r2SCAN ΔSCF on r2SCAN+rVV10 geometries run on hydroxylated anatase TiO2(001), with 4.7 terminal OH per nm², surface Ti atom (bonded to 4 O, and to O of the adsorbate; 1.4 Å below the adsorbate-free surface's top heavy atom) beside adsorbed atomic O, coverage 0.78 per nm² (remark: the real surface's full reconstruction is left out; a bond of the surface opens; less sure for a transition metal in a compound) finished: core-level Ti 2p3/2 binding-energy shift (relative to the substrate's own line) = -0.39 eV, initial-state part of the Ti 2p3/2 shift (relative to the substrate's own line) = -0.80 eV, final-state (screening) part of the Ti 2p3/2 shift (relative to the substrate's own line) = 0.41 eV
RPBE ΔSCF on r2SCAN+rVV10 geometries run on TiN(111) with NH adsorbed at 100% of the lattice positions that the next N atoms would occupy, Ti atom (in C9H21O3Ti; bonded to 3 O, and to N of the surface) of the adsorbed product of the step N-H* + Ti(OiPr)4 → N-Ti(OiPr)3* + iPrOH, adsorbed at an areal density of 1.08/nm² (remark: its lab check passed, but had no case like this; an idealized termination; the product may have lower forms; less sure for a transition metal in a compound) finished: core-level Ti 2p3/2 binding-energy shift (relative to the substrate's own line) = 1.23 eV
r2SCAN ΔSCF on r2SCAN+rVV10 geometries run on amorphous InGaZnO4 with 6.9 OH per nm², Ti atom (in Cl2HOTi; bonded to O and 2 Cl, and to 2 O of the surface) of the adsorbed product of the step O-TiCl3* + H2O → O-TiCl2(OH)* + HCl (earlier: TiCl4 binds at O-H and loses Cl as HCl), coverage 0.86 per nm² (remark: not checked against measurements; one small patch, and a learned potential made the glass; the surface is metastable, as it has a lower form; the product may have lower forms; less sure, as electrons probably drifted into a level that the hole pulls down; less sure for a transition metal in a compound) finished: core-level Ti 2p3/2 binding-energy shift (relative to Ti bonded to 4 Cl in gaseous TiCl4) = -2.21 eV, final-state (screening) part of the Ti 2p3/2 shift (relative to Ti bonded to 4 Cl in gaseous TiCl4) = -1.04 eV